Calculated properties

trigonal SrMgCu<sub>2</sub>Si<sub>2</sub> in P-3m1, trigonal by DFT (PBEsol) => lowest optical-branch frequency at the BZ center (negative for an imaginary mode) 101.8 cm^-1
orthorhombic HgMn<sub>3</sub>STe<sub>3</sub> in Amm2, orthorhombic by DFT (r2SCAN) (remark: not the ground state) => lowest optical-branch frequency at the BZ center (negative for an imaginary mode) 17.71 cm^-1
TaAu in P4/nmm, -2.4% uniaxial strain along [100] by EAM (force field) => lowest optical-branch frequency at the BZ center (negative for an imaginary mode) 43.50 cm^-1
tetragonal BaMnPF in P4/nmm, tetragonal by HISS => lowest optical-branch frequency at the BZ center (negative for an imaginary mode) 66.82 cm^-1
tetragonal ZrGa<sub>2</sub>Al in P4/mmm, tetragonal by hybrid DFT (HSE06) => lowest optical-branch frequency at the BZ center (negative for an imaginary mode) 123.0 cm^-1
orthorhombic CaO<sub>2</sub> in Cmcm, orthorhombic, cell parameters taken from SrO<sub>2</sub> by DFT (PBEsol) => lowest optical-branch frequency at the BZ center (negative for an imaginary mode) 74.96 cm^-1
hexagonal Cd<sub>2</sub>MnS<sub>3</sub> in P6<sub>3</sub>mc, hexagonal, cell parameters taken from Cd<sub>2</sub>ZnS<sub>3</sub> by DFT (PBEsol) => lowest optical-branch frequency at the BZ center (negative for an imaginary mode) 23.65 cm^-1
tetragonal BaIn<sub>2</sub>AgZn in I4mm, tetragonal, cell parameters taken from BaMg<sub>2</sub>AgZn by SevenNet-l3i5 (machine-learned potential) => lowest optical-branch frequency at the BZ center (negative for an imaginary mode) 55.59 cm^-1
cubic Rb<sub>2</sub>LiYI<sub>6</sub> in Fm-3m, cubic by WC => lowest optical-branch frequency at the BZ center (negative for an imaginary mode) -28.69 cm^-1
orthorhombic HfZr<sub>4</sub> in Immm, orthorhombic by DFT (PBEsol) (remark: doubtful: the cells may differ in a second way, such as a distortion that only some of them made, so their differences needn't come from the stated change) => lowest optical-branch frequency at the BZ center (negative for an imaginary mode) 73.89 cm^-1
trigonal SnC in P3m1, trigonal by DFT (r2SCAN) => lowest optical-branch frequency at the BZ center (negative for an imaginary mode) 37.81 cm^-1
rhombohedral Ca<sub>4</sub>MgTe<sub>5</sub> in R-3m, rhombohedral by PET-OMAD-S (machine-learned potential) => lowest optical-branch frequency at the BZ center (negative for an imaginary mode) 45.11 cm^-1
monoclinic CsRbSn<sub>2</sub>O<sub>3</sub> in C2, monoclinic by DFT (r2SCAN) => lowest optical-branch frequency at the BZ center (negative for an imaginary mode) 61.48 cm^-1, relative permittivity ε<sub>r</sub> (electronic contribution, averaged over directions) 4.180, n<sub>avg</sub> (long-wavelength limit, mean over directions) 2.044
trigonal ZrMoSe<sub>3</sub>Te in P3m1, trigonal by rVV10 => lowest optical-branch frequency at the BZ center (negative for an imaginary mode) 18.05 cm^-1
triclinic Ag<sub>2</sub>Zn<sub>2</sub>AlGaTe<sub>6</sub> in P1, triclinic, under 6 GPa by DFT (PBEsol) => lowest optical-branch frequency at the BZ center (negative for an imaginary mode) 10.77 cm^-1
orthorhombic TaVSn in Imma, orthorhombic, cell parameters taken from TaVGa by DFT (PBEsol) => lowest optical-branch frequency at the BZ center (negative for an imaginary mode) 41.28 cm^-1
tetragonal MnGaGe in P4/nmm, tetragonal, +1.5% shear deformation between [110] and [001] by DFT (r2SCAN) => lowest optical-branch frequency at the BZ center (negative for an imaginary mode) 92.46 cm^-1
monoclinic GaB<sub>3</sub>P<sub>3</sub>Sb in Cm, monoclinic by hybrid DFT (HSE06) => lowest optical-branch frequency at the BZ center (negative for an imaginary mode) 99.60 cm^-1
cubic TaMnFeSn in F-43m, cubic by DFT (LDA) => lowest optical-branch frequency at the BZ center (negative for an imaginary mode) 162.0 cm^-1
rhombohedral Zr<sub>4</sub>CN<sub>3</sub> in R-3m, rhombohedral, under 9 GPa by hybrid DFT (HSE06) => lowest optical-branch frequency at the BZ center (negative for an imaginary mode) 134.4 cm^-1
monoclinic Y<sub>2</sub>In<sub>2</sub>Se<sub>5</sub>S in Cm, monoclinic by PET-OMAD-S+D3(BJ) (machine-learned potential) => lowest optical-branch frequency at the BZ center (negative for an imaginary mode) 29.66 cm^-1
Nb3Se in Pm-3n by HSE03 => lowest optical-branch frequency at the BZ center (negative for an imaginary mode) 112.9 cm^-1
tetragonal BaMn<sub>2</sub>SbAs in I4mm, tetragonal by hybrid DFT (HSE06) (remark: not the ground state; doubtful: it relaxed to a cell whose proportions differ from the given one's by over 8%) => lowest optical-branch frequency at the BZ center (negative for an imaginary mode) 56.43 cm^-1
rhombohedral In<sub>3</sub>Al<sub>2</sub>AsSb<sub>4</sub> in R3m, rhombohedral, under 1.5 GPa by SevenNet-l3i5 (machine-learned potential) => lowest optical-branch frequency at the BZ center (negative for an imaginary mode) 20.48 cm^-1